Computed values

- orthorhombic Ir-Co-Ni-Cu compound IrCoNiCu (space group Pmm2, #25): DFT-PBE (remark: doubtful) net moment 0.57 μB per atom
- orthorhombic ordered Sc<sub>0.5</sub>In<sub>0.5</sub>N (space group Amm2, #38), neutral In vacancy (site 2 of 3), supercell of 24 atoms: optB88-vdW (remark: doubtful: the moment doesn't fit the electron count, so bands are partly filled on this k-mesh) calculated widest gap near the Fermi level 0.846 eV, calculated gap between filled and empty levels 0.000 eV